Task: estimate the r²SCAN ΔSCF on r²SCAN+rVV10 geometries result for an O atom (in C5H2F6O2; bonded to H and C; donating an H bond to O) of reacted hexafluoroacetylacetone (enol) (turned into C6H5F6O2 (with CH3 from the slab, on Si)) on trimethylsilylated α-cristobalite SiO₂(101) (2.4 OSiMe3/nm², 2.4 OH/nm²) (adsorbed at a surface density of 0.61 × 10¹⁴ per cm²) (remark: its lab check passed, but had no case like this; one of several forms of this termination; other products may be lower).
Answer: O 1s binding energy (referenced to the vacuum level of the adsorbate-free surface, calibrated to one measured line) 538.29 eV, E_B(O 1s) − E_B(substrate O 1s) 1.02 eV, O 1s CLS in the initial-state approximation, relative to the substrate peak 0.74 eV and ΔBE_final(O 1s) vs. substrate peak 0.28 eV